| compound | space group | system | functional | remark | result |
|---|---|---|---|---|---|
| RuAl | Pm-3m | vacancy-assisted Mn migration, occupying the Ru lattice site, associated with a missing Ru atom | PBEsol on r2SCAN geometries | not checked against measurements; an upper bound; activation energies built on it missed their lab check | migration barrier (in all three dimensions) 2.36 eV; top of the highest hop in which the guest moves (above the lowest guest-vacancy pair) 2.30 eV |
| Co adatom on Si-terminated fluorite CoSi2(111) | - | unreconstructed surface, lowest-energy termination | r²SCAN | this method missed its lab check on pure metals' adatoms; a lower form of the defect may exist; this ideal face wouldn't be stable in equilibrium | migration barrier 1.46 eV; activation energy of diffusion, formation plus migration (stoichiometric crystal at 300 °C) 2.01 eV |
| WC | P-6m2 | diffusion of interstitial Ag | RPBE on r2SCAN geometries | not checked against measurements | migration barrier (within the (001) plane) 1.67 eV; upper bound on the migration barrier (in all three dimensions) 3.76 eV; solution energy at the highest saddle (against bulk Ag) 15.04 eV; energy of the true interstitial above the lowest form, where it takes a host atom's site 0.17 eV; migration barrier as a true interstitial, never resting on a host atom's site 3.93 eV |
| Pt adatom on Al/Pt-terminated fluorite PtAl2(110) | - | ideal bulk-truncated surface | RPBE | the same calculation in r2SCAN missed its lab check on pure metals' adatoms; this ideal face wouldn't be stable in equilibrium | migration barrier (along [-110]) 1.85 eV; migration barrier (across [-110]) 2.28 eV |